[GGA-PBEsol] ordered Sn0.25Si0.75 [P-4m2], cell parameters taken from GeSi3: lowest optical-branch frequency at the BZ center (negative for an imaginary mode) = 35.51 1/cm
[RPBE] cubic germanium monotelluride: enthalpy of formation = -0.05 eV/atom; vs observed: GeTe (R3m): formation enthalpy -33.4 kJ/mol (298 K)
[GGA-PBEsol] NbSi2Ti [R-3m]: average volume per atom = 16.2 Å^3/atom
[r²SCAN+rVV10] GeHfO7Y2 [Cm], under an applied pressure of 10 GPa: direction-averaged hole mass mh (harmonic mean) = 4.299 m0